Calculated properties

PBEsol+D3(BJ) run on beta-GaSe (P63/mmc), sheet, 3 layers finished: electron affinity χ = 3.89 eV; vs measured: GaSe (phase not stated): electron affinity = 3.35 eV
PET-OMat-S (machine-learned potential) run on orthorhombic nickel germanide(010) slab (Pnma, No. 62), film thickness 7.0 Å finished: surface energy γ = 1.36 J m⁻²
r2SCAN+D3(BJ) run on rhombohedral antimony triiodide (R3̄, No. 148), 2D sheet, thickness 1 layer finished: electron affinity χ = 3.86 eV
PBE+D3(BJ) run on Cs3SbAsI9 (P3m1), neutral Cs vacancy (site 2 of 3), 28-atom cell (remark: doubtful) finished: total magnetic moment per cell = 0.000 μB, highest spin moment of any atom = 0.000 μB
LDA run on triclinic indium aluminum antimonide (In₂Al₃Sb₅) (P1, No. 1), neutral vacant Al site (Va_{Al}) (site 3 of 3), relative to the pure elements, supercell of 30 atoms (remark: doubtful: it includes the strain energy of another functional's geometry) finished: energy of formation = 2.82 eV
PBEsol run on IrCuGe2 (Pnnm), (010) surface, 6.6 Å film finished: surface energy γ = 1.38 J m⁻²
PET-OMAD-S (machine-learned potential) run on monoclinic TiNbAl₆ intermetallic (C2/m, No. 12) finished: G_Hill = 86.99 GPa, polycrystalline Young's modulus (Hill) = 205.4 GPa, Hill-averaged Poisson ratio = 0.181, polycrystalline longitudinal sound velocity = 7.451 km/s, speed of sound (shear waves, polycrystal) = 4.652 km/s, Debye temperature (elastic) = 610.3 K
r2SCAN run on cubic scandium(III) oxide, neutral vacant O site (Va_{O}), Sc-rich case, periodic cell with 40 atoms finished: energy of formation = 0.53 eV
PET-MAD-S 1.6 (machine-learned potential) run on tetragonal KAu₄Sn₂ intermetallic (I4/mcm, No. 140), neutral interstitial K (Kᵢ), relative to the pure elements, supercell of 28 atoms finished: energy of formation = 0.22 eV
PBEsol run on trigonal zinc silicon nitride (ZnSiN₂) (P3m1, No. 156), C replacing N (C_{N}) (next to 1 Si), biaxially strained by +3.6% in the ordered crystal's own (0001) plane, 1 out of 18 (remark: doubtful: the moment doesn't fit the electron count, so bands are partly filled on this k-mesh) finished: total magnetic moment per cell = 0.778 μB, highest spin moment of any atom = 0.160 μB
SevenNet-l3i5 (machine-learned potential) run on α-CsCl (Pm-3m), O substituting for Cl, 1 in 16 finished: substitution energy E_sub = 3.25 eV
r2SCAN run on orthorhombic hafnium zirconium nitride (HfZrN) (Pmn2₁, No. 31), (100) face, film thickness 8.2 Å finished: work function φ = 3.16 eV
PBE run on antifluorite sodium telluride(110) slab, film thickness 7.8 Å finished: average distance from each atom to its closest neighbor = 3.100 Å, geometric slab thickness excluding atomic radii = 5.183 Å, shortest nearest-neighbor distance = 3.076 Å
HSE06@PBE run on InGa2AlS6 (R3), neutral In-on-Ga antisite (site 1 of 2), 30-atom cell finished: calculated largest gap near EF = 2.222 eV, calculated ε(lowest unoccupied) − ε(highest occupied) = 2.222 eV
PBEsol run on tetragonal Rb₂SiBrI₅(100) slab (I4mm, No. 107), film thickness 15.8 Å finished: surface energy γ = 0.08 J m⁻²
PBEsol run on HfZrSnGeO8 (Pm) finished: average distance from Sn to its 6 nearest neighbors = 2.066 Å, average distance from Zr to its 6 nearest neighbors = 2.086 Å
PBE run on La2YLuO6 (Cm), (010) surface, 7.6 Å film finished: average distance from each atom to its closest neighbor = 2.210 Å, geometric slab thickness excluding atomic radii = 6.387 Å, shortest nearest-neighbor distance = 2.098 Å
PBE run on rhombohedral manganese iridium nitride (Mn₃IrN) (R3̄m, No. 166) (remark: not the ground state) finished: net magnetization = 1.79 μB/atom
PBEsol run on cubic Ti₄C₃N (Pm3̄m, No. 221), neutral interstitial C (Cᵢ), relative to the pure elements, supercell of 32 atoms finished: energy of formation = 3.67 eV
PET-OMat-S+D3(BJ) (machine-learned potential) run on monoclinic Ga₄SSe₃ (Cm, No. 8) finished: formation energy per atom = -0.59 eV atom⁻¹
r2SCAN run on tetragonal strontium zirconium titanium oxide (Sr₂ZrTiO₆) (I4/m, No. 87) finished: calculated largest gap near EF = 3.100 eV, calculated ε(lowest unoccupied) − ε(highest occupied) = 3.100 eV
PW91 run on monoclinic Au₃Ag intermetallic (C2/m, No. 12), (010) face, film thickness 8.6 Å (remark: doubtful: it includes the strain energy of another functional's geometry) finished: surface energy γ = 1.18 J m⁻²
MACE-MPA-0 (machine-learned potential) run on monoclinic vanadium tungsten silicide (VW₂Si₆) (C2/m, No. 12), (010) face, film thickness 4.5 Å finished: surface energy γ = 1.82 J m⁻²
TPSS run on trigonal titanium tantalum aluminum carbide (TiTa₃Al₂C₂) (P3m1, No. 156), neutral vacant Ta site (Va_{Ta}) (site 2 of 3), relative to the pure elements, supercell of 32 atoms (remark: doubtful: it includes the strain energy of another functional's geometry) finished: energy of formation = 3.95 eV